DFT results

When a substitutional P impurity at the Si site (site 7 of 7) in silicon carbide (SiC) [Cm] (14.3% P) is calculated with LDA, the N(E) within ~0.4 eV of E_F is 0.088 states/eV per atom.
When a neutral W vacancy (site 1 of 2) in W2Mo3AlN6 [P3m1] (48-atom cell) is calculated with LDA, the N(E) within ~0.4 eV of E_F is 0.488 states/eV per atom.
When a neutral Ba monovacancy in Ba4Sb3 [I-43d] (28-atom cell) is calculated with rMS-RPBEl, the N(E) within ~0.4 eV of E_F is 0.994 states/eV per atom.
When neutral antisite Cu on the Pt sublattice (next to 2 Cu and 10 Pt) in Pt8Cu [I4/mmm] (27-atom cell) is calculated with PBEsol, the N(E) within ~0.4 eV of E_F is 1.255 states/eV per atom.